low-density non-crystalline InGaZnO₄ (mass density 5.53 g/cm³), O atom (bonded to 1 In and 2 Ga; 3.76 Å from the defect) at interstitial H (charge -1; as a hydroxyl; nearest metals In at 2.6 Å, Ga at 2.6 Å, Ga at 3.1 Å, In at 3.3 Å and Ga at 3.4 Å) | LAK on r2SCAN geometries (remark: such values missed their lab check; a learned potential made the glass; metals trap two of the electrons, and in HSE06 such forms are almost never as stable as charge +1; the sign means little, as η is near 1) | quadrupole coupling C_Q of ¹⁷O -5.00 MHz